First-principles data

Task: estimate the HSE result for the C_Si–C_Si pair in beta-Si3N4 (charge +1, spin 1/2, about Cs symmetry).
Answer: total net spin on carbon atoms -0.01 electrons, total net spin on nitrogen atoms 1.00 electrons and total net spin on silicon atoms 0.01 electrons

Q: What does HSE06 on r2SCAN geometries give for an O atom (bonded to 1 In and 3 Zn; 3.59 Å from the defect) at an O vacancy (charge 0; the missing O was bonded to 1 In and 3 Zn; nearest metals In at 1.7 Å, Zn at 1.8 Å, Zn at 1.9 Å, Zn at 2.3 Å and Zn at 3.4 Å) in amorphous ternary oxide containing indium and zinc in a mole ratio of 1 to 3 (remark: such values missed their lab check; a learned potential made the glass)?
A: The ¹⁷O quadrupolar coupling constant C_Q is 4.77 MHz.

Task: estimate the ωB97M-V/SMD//B3LYP-D4 with no outer waters result for the [Cu(C2H6O2)(H2O)5]2+ cation in aqueous media (octahedral, doublet, ligand bound by 1 alcohol OH, protonated at alcohol O and coordinated alcohol O; ligand, in any protonation state: ethylene glycol).
Answer: E_HOMO -10.742 eV, orbital energy of the possibly diffuse LUMO -1.034 eV, gas-to-solution transfer energy (continuum solvent model) -847.0 kJ mol⁻¹ and dipole moment μ about the centre of mass 2.62 D

Q: What does transition-state theory on rev-vdW-DF2//r2SCAN+rVV10 give for tetrakis(tert-butoxo)hafnium adsorbed on a full inhibitor layer of acetic acid (bound by AcOH → C2H3O2* + ½ H2; 7.6 per nm²) on bare ruthenium(0001) (1.57 nm² cell, gas at 10 Pa) (remark: not checked against measurements; with estimated vibrations)?
A: The log10 of the equilibrium fractional coverage of the molecular (non-dissociated) precursor state at 250 °C, ignoring its reactions is -11.9.

Task: estimate the ωB97M-V/SMD//B3LYP-D4 with no outer waters result for [SnF3(H2O)3]+ in water (octahedral, singlet).
Answer: E_HOMO -13.365 eV, orbital energy of the possibly diffuse LUMO -0.303 eV, gas-to-solution transfer energy (continuum solvent model) -412.6 kJ mol⁻¹ and dipole moment μ about the centre of mass 11.46 D

Task: estimate the ωB97X-D3(BJ) result for the gas-phase oxidative addition IrCp(CO) + H2 → IrH2Cp(CO).
Answer: standard entropy of activation at 298 K (p° = 1 bar) on the triplet surface with respect to infinitely separated reactants -100.0 J/(mol K) and ZPE(TS) − ZPE(separated reactants) for the triplet channel 2.1 kJ mol⁻¹

Task: estimate the transition-state theory on CCSD(T)//PBE0-D3(BJ) with Lindemann falloff result for the gas-phase reaction Al(CH2CHCH2)(N(CH3)2)2 → Al(N(CH3)2) + CH3N(CH3)CH2CHCH2 (remark: the same calculation in ωB97M-V missed its lab check on main-group rates; the saddle lies below the separated products).
Answer: log10(k_uni/s⁻¹) at 300 °C, 100 Pa N2 buffer gas -4.7

Q: What does r2SCAN+rVV10 give for the band of the bend of GeH bonded to two Ge and two Si (2 modes per cell) at the reacting site after the step GeH3* → GeH* + H2(g) (at two bonded surface atoms (Ge-GeH3 and Ge-H)) on otherwise H-covered Si(110) (1.3 nm² cell) (remark: the product may have lower forms)?
A: The minimum harmonic wavenumber among the band's modes is 544 1/cm and the highest harmonic frequency in the band is 578 1/cm.

Q: What does ωB97M-V/SMD//B3LYP-D4 with 12 explicit outer waters give for the [GeF4(OH)2]²⁻ anion in water (octahedral, singlet)?
A: The sum of IAO charges on the outer-shell water molecules is -0.45 e.

Q: What does DFT-LDA give for a perovskite (SrHfO3)_8 cell with Y occupying 1 and Nb occupying 1 of the Hf positions (lowest arrangement found, stress-free, space group P-1, pseudocubic axes a ≤ b ≤ c, single domain at 0 K and fixed strain) (remark: the same calculation in r2SCAN+rVV10 missed its lab check)?
A: The average static dielectric constant is 36.5, the static dielectric constant ε_0 in the a direction is 42.5, the b-axis static k value is 37.8 and the static k value in the c direction is 29.3.

Task: estimate the r²SCAN result for a Zn atom (bonded to 4 O; 2.36 Å from the defect) at interstitial H (charge -1; as a hydroxyl; nearest metals Zn at 2.4 Å, Zn at 2.4 Å, Zn at 2.4 Å, Zn at 2.9 Å and Zn at 3.0 Å) in amorphous InGaZnO4 (a-InGaZnO4) (remark: not checked against measurements; a learned potential made the glass; metals trap two of the electrons, and in HSE06 such forms are almost never as stable as charge +1; includes a lasting rearrangement of the glass; without the cell's charged background, about 0.2 eV higher per unit of positive charge; with the core hole its sign may differ).
Answer: initial-state Zn 1s core-level shift (CLS) from the mean Zn binding energy in the defect-free film -0.31 eV and initial-state Zn 1s core-level binding energy shift relative to the same atom in the defect-free structure -0.24 eV

Q: What does rev-vdW-DF2 give for adsorbed CH3C(O)CHCCH2 on Al/Sc-terminated Al3Sc(111)?
A: The ΔE_ZPE,ads is 0 eV, the net adsorbate charge (Bader partitioning of the electron density) is -2.71 e, the ΔWF on adsorption, 1.16 nm² per adsorbate is -0.51 eV and the ω_max of the adsorbate (harmonic) is 3042 1/cm.

Q: What does r²SCAN give for C (space group Fd-3m, No. 227) (in uniaxial strain normal to (111), lateral lattice held)?
A: The minimum eigenvalue of the acoustic tensor at 12% tensile strain is 125.6 GPa.

Q: What does rev-vdW-DF2//r2SCAN+rVV10 give for the etch step *ReCl4 + *Cl → ReCl5(g) (the Re is an adatom, and takes Cl from the terrace) on Re(0001) with 5.7×10¹⁴ cm⁻² Cl adsorbed on the terrace (1.05 nm² cell) (remark: not checked against measurements; the open-shell product is less sure; the saddle may be that of another motion)?
A: The maximum energy climb along the path through desorption, from any state to a later one is 4.24 eV.

Q: What does HSE06 (relaxed in HSE06) give for oxygen vacancy in amorphous mixed In–Ga oxide, metal ratio In:Ga = 3:1 (180-atom sample no. 5, Fermi level at the conduction band minimum, against ½O2) (remark: a learned potential made the glass; not checked against measurements; corrected for the glass's own relaxation)?
A: The formation energy of the most stable site plus percolation barrier for migration, charge +2 is 2.57 eV.

Task: estimate the r²SCAN result for Ni diffusion along the Σ7 (321)[-111] symmetric tilt grain boundary in bcc W (remark: this method missed its lab check).
Answer: migration energy of the Ni interstitial or interstitialcy along [-111] 0.46 eV and migration energy of the Ni interstitial or interstitialcy along [1-45] 3.94 eV

Task: estimate the transition-state theory on optB88-vdW//r2SCAN+rVV10 result for the reaction benzotriazole → C6H5N3* (with its ring open) on clean TiN (100) facet (1.16 nm² cell, gas at 10 Pa) (remark: r2SCAN+rVV10 missed its lab check on sticking probabilities).
Answer: Arrhenius parameter E_a for the rate constant from the adsorbed state at 250 °C 0.18 eV, log10 k_fwd (k_fwd in s⁻¹, adsorbed reactant) at 250 °C 11.4, log10(k_rev/s⁻¹) at 250 °C 6.4 and log10 of the forward rate per site in s⁻¹ at 250 °C, ignoring the reverse reaction 4.3

Task: estimate the optB88-vdW//r2SCAN+rVV10 result for dicarbonyl(methylcyclopentadienyl)(nitrosyl)molybdenum adsorbed on bare cobalt(0001) (0.84 nm² cell) (remark: not checked against measurements).
Answer: E_ads of the molecule (negative = bound) -2.96 eV

Task: estimate the r2SCAN + spin-orbit coupling + a Boltzmann size-effect model result for alpha-Al3Y (averaged over orientations, single crystal with fully diffuse surfaces) (remark: not checked against measurements; its bulk resistivity comes from a calculation that missed its lab check).
Answer: film resistivity ρ at t = 5 nm, T = 295 K 39.1 μΩ cm, film resistivity ρ at t = 10 nm, T = 295 K 29.1 μΩ cm, film resistivity ρ at t = 20 nm, T = 295 K 23.6 μΩ cm and film resistivity ρ at t = 50 nm, T = 295 K 20.2 μΩ cm

Task: estimate the r2SCAN+rVV10//rev-vdW-DF2 result for the reaction Mo((CH3)3CN)2(N(CH3)2)2* → Mo((CH3)3CN)2(N(CH3)2)* + N(CH3)2* on Si-terminated tetragonal MoSi2(112) precovered with 15.7 Si per nm² (1.65 nm² cell) (remark: the same calculation in rev-vdW-DF2 missed its lab check on clean surfaces' barriers; the surface itself rearranges; the layer rearranges into a lower form than its reference; the search may have missed a lower arrangement of the layer; the layer is metastable; the clean surface was searched harder than the layer; it binds differently on the clean surface).
Answer: ΔE_a,app (covered − clean), with gas-phase reference states 0.25 eV

Q: What does ωB97M-V//ωB97X-D3(BJ) give for the gas-phase dissociative electron attachment e⁻ + SiMe2(tBu) → SiMe2⁻ + tBu (remark: not checked against measurements)?
A: The thermochemical threshold at 0 K is 1.83 eV.

Task: estimate the B2GP-PLYP-D3(BJ)//ωB97X-D3(BJ) result for gaseous NbH (name: niobium monohydride) (remark: not checked against measurements; a ground state's spin is unsure; spin-contaminated).
Answer: EA (adiabatic) 0.62 eV and vertical detachment energy of the anion 0.62 eV

Task: estimate the r2SCAN-D4//ωB97X-D3(BJ) result for the gas-phase dissociation IrCp(PF3) → IrCp + PF3 (remark: not checked against measurements; a ground state's spin is unsure).
Answer: D_0 3.08 eV

Task: estimate the ωB97X-D3(BJ) result for gaseous HfCl3(NHMe) (name: trichloro(methylamido)hafnium).
Answer: Hf–Cl interatomic distance (central atom to ligand) 2.334 Å, Hf–N separation 1.983 Å, smallest Cl–Hf–Cl bond angle 109 degrees, maximum Cl–Hf–Cl valence angle 113 degrees and ∠Cl–Hf–N 107 degrees

Q: What does r2SCAN with HSE06 band edges give for the Ag_Ga defect in CuAu-ordered Ga0.5Al0.5As (space group P-4m2, No. 115) (an ordered alloy) (remark: such peaks were too low in GaN)?
A: The emission peak energy for radiative electron capture in charge state -1 is 0.82 eV.

Task: estimate the PBEsol ΔSCF on r2SCAN+rVV10 geometries result for a surface O atom (bonded to H and Hf, and to Ga of the adsorbate; donating an H bond to O; 1.3 Å below the adsorbate-free surface's top heavy atom) beside intact adsorbed GaMe3 on amorphous HfO2 with 6.7 OH per nm² (coverage 0.84 per nm²) (remark: its lab check passed, but had no case like this; one small patch, and a learned potential made the glass).
Answer: O 1s core-electron binding energy (CEBE) from the adsorbate-free substrate's vacuum level on a scale anchored to one measured line 535.57 eV and ΔBE(O 1s) vs. the substrate peak 1.06 eV

Task: estimate the r²SCAN result for P42/nmc tetragonal ZrO2, Y on 6.25% of cation sites, compensating O vacancies on 1.56% of O sites (clamped to the polar phase's (111) plane at +2% biaxial strain, in its own lowest orientation, one quasi-random Zr30Y2O63 cell) (remark: not checked against measurements; the tetragonal cell is distorted, and is tetragonal only on average).
Answer: pseudocubic lattice parameter, shortest axis 5.143 Å, middle pseudocubic lattice parameter 5.147 Å and longest cell edge in the pseudocubic setting 5.267 Å

Q: What does ωB97M-V//r2SCAN+rVV10 give for the reaction O-H* + InCl3 → O-InCl2* + HCl (first ligand exchange) on hydroxylated rutile SnO2(110) (4.7 terminal OH nm⁻², 4.7 bridging OH nm⁻²) (1.29 nm² cell) (remark: not checked against measurements; other bonds change too; sensitive to the slab's thickness)?
A: The reaction energy ΔE, separated reactants → separated products is -0.63 eV, the reaction energy from separated reactants to adsorbed products, before desorption is -0.87 eV and the E_des of the gaseous product is 0.25 eV.

Q: What does scalar-relativistic MP2 give for an isolated pair of neutral N and Ag atoms (lowest electronic state found, head-on collision, by centre-of-mass energy) (remark: not checked against measurements)?
A: The distance of closest approach r_0 at E = 1 eV is 1.610 Å, the distance of closest approach r_0 at E = 3 eV is 1.488 Å, the distance of closest approach r_0 at E = 10 eV is 1.284 Å, the distance of closest approach r_0 at E = 30 eV is 1.076 Å, the distance of closest approach r_0 at E = 100 eV is 0.836 Å and the distance of closest approach r_0 at E = 300 eV is 0.637 Å.

Q: What does r²SCAN give for a Zn atom (with a share of the trapped electrons; neighbours O at 1.91, 2.01 and 2.04 Å; nearest metal Ga at 2.50 Å; 3.28 Å from the defect) at interstitial H (charge -1; as a hydroxyl; nearest metals Zn at 2.5 Å, Zn at 2.5 Å, Zn at 2.5 Å, Zn at 2.6 Å and Zn at 3.1 Å) in amorphous indium gallium zinc oxide with an atomic ratio of In:Ga:Zn = 1:1:4 (remark: a learned potential made the glass; metals trap two of the electrons, and in HSE06 such forms are almost never as stable as charge +1)?
A: The increase in s-electron count within the atomic sphere relative to the same atom without the defect is 0.05.

Task: estimate the RPBE + defect scattering theory result for C on Si's site in NbSi2 (space group P6222) (remark: not checked against measurements).
Answer: orientationally averaged specific residual resistivity (dilute limit) 14.9 μΩ cm per at.%

Task: estimate the RPBE on rescaled r2SCAN geometries result for a free-standing (110) nanofilm (thickness 0.67 nm) of Rh (space group Fm-3m, No. 225) (5 atomic layers, with 9.8 Cl atoms/nm² adsorbed in an ordered layer on the top face) (remark: this method missed its lab check on elements' work functions).
Answer: work function Φ averaged over both faces 4.93 eV